Simulation summary

DD-r2SCAN run on monoclinic HfO2 (space group P21/c), N on O's site next to Ta on Hf's site, on the O site with 3 Hf neighbours at a mean 2.08 Å, net spin 1 μB at charge +3 and 0 μB at charge +2, in a metastable form at charge +2 (remark: one charge is never the lowest (negative U); the pair isn't bound at some charges) finished: transition level ε(+3/+2) measured from the VBM = 2.28 eV, transition level ε(+3/+2) measured down from the CBM = 4.30 eV
DD-r2SCAN run on CuAu-I ordered InGaAs2 (space group P-4m2), Ru on Ga's site, net spin 0 μB at charge +1 and 1 μB at charge 0 finished: transition level ε(+1/0) measured from the VBM = 0.49 eV, transition level ε(+1/0) measured down from the CBM = 0.16 eV
DFT (r2SCAN) run on 4H-carborundum (space group P63mc), pair made of chlorine incorporated on the carbon sublattice and a fluorine interstitial defect, k configuration on the C sublattice, M(q = +2) = 0 μ_B, M(q = +1) = 1 μ_B (remark: this method missed its lab check) finished: transition level ε(+2/+1) measured from the VBM = 1.79 eV, transition level ε(+2/+1) measured down from the CBM = 0.82 eV
DD-r2SCAN run on wurtzite aluminium nitride (space group P63mc), pair made of boron incorporated on the aluminum sublattice and calcium incorporated on the aluminum sublattice, most stable geometry for each charge state (remark: not checked against measurements) finished: transition level ε(+1/0) measured from the VBM = 1.02 eV, rate of change with pressure of E_T − E_V for the (+1/0) level = 0 meV/GPa, pressure coefficient of E_C − ε(+1/0) = 44 meV/GPa
hybrid DFT (HSE06) run on low quartz (silicon(IV) oxide), pair made of carbon incorporated on the oxygen sublattice and a copper interstitial defect, μ_tot(q = 0) = 1 μB, μ_tot(q = -1) = 0 μB, q = 0 in a metastable atomic configuration finished: transition level ε(0/−1) measured from the VBM = 4.40 eV, transition level ε(0/−1) measured down from the CBM = 3.43 eV
DD-r2SCAN run on alpha-aluminium oxide (space group R-3c), gold incorporated on the aluminum sublattice, net spin moment: 0 μB for charge +2, 1 μB for charge +1 finished: transition level ε(+2/+1) measured from the VBM = 2.64 eV, transition level ε(+2/+1) measured down from the CBM = 7.50 eV
DD-r2SCAN run on sphalerite-type cadmium(II) telluride, osmium incorporated on the cadmium sublattice, net spin moment: 1 μB for charge +1, 2 μB for charge 0 (remark: the spin is unsure) finished: transition level ε(+1/0) measured from the VBM = 0.99 eV, transition level ε(+1/0) measured down from the CBM = 0.81 eV
DD-RSH-CAM run on tetragonal tin(II) oxide, gold incorporated on the tin sublattice (remark: an unsure finite-size correction; spin-orbit coupling matters here, and is left out; less sure for a partly filled d or f shell; a charge may not be stable; the host's gap may be too wide; a less sure level; this method missed its lab check) finished: transition level ε(−1/−2) measured from the VBM = 0.55 eV